First-principles data

When the H-transfer step from adsorbed C2H4 to the Ir(111) surface, C2H4* → CH2CH* + H* is calculated with rev-vdW-DF2, the r(C···H) of the scissile bond in the transition structure is 1.48 Å, the magnitude of the imaginary vibrational wavenumber at the saddle point, slab kept rigid is 682 1/cm, the net Bader charge of the adsorbate at the transition state is -0.15 e and the zero-point energy correction to the forward activation energy is -0.14 eV.
We ran rev-vdW-DF2 on the reaction Ru(EtCp)(dmpd)* → Ru(CH3C(CH)CHC(CH2)CH3)(EtCp)* + H* on Ru(0001) (dmpd: 2,4-dimethylpentadienyl) and found that its r(C···H) of the scissile bond in the transition structure is 1.45 Å, its magnitude of the imaginary vibrational wavenumber at the saddle point, slab kept rigid is 548 1/cm, its net Bader charge of the adsorbate at the transition state is -0.23 e and its zero-point energy correction to the forward activation energy is -0.24 eV.
We ran rev-vdW-DF2 on the step in which adsorbed CHCCHCHCC and adsorbed O react to give adsorbed CCCHCHCC and adsorbed OH on Mo(111) and found that its r(C···H) of the scissile bond in the transition structure is 1.42 Å, its H-O bond length in the transition state (forming bond) is 1.29 Å, its magnitude of the imaginary vibrational wavenumber at the saddle point, slab kept rigid is 1542 1/cm, its net Bader charge of the adsorbate at the transition state is -3.72 e and its zero-point energy correction to the forward activation energy is -0.09 eV.
When loss of one H atom from adsorbed CH3CH2CH3 to the surface, forming CH3CH2CH2* and H*, on Al-terminated Al3Ti(110) is calculated with rev-vdW-DF2, the r(C···H) of the scissile bond in the transition structure is 1.65 Å, the magnitude of the imaginary vibrational wavenumber at the saddle point, slab kept rigid is 1212 1/cm, the net Bader charge of the adsorbate at the transition state is -0.95 e and the zero-point energy correction to the forward activation energy is -0.18 eV.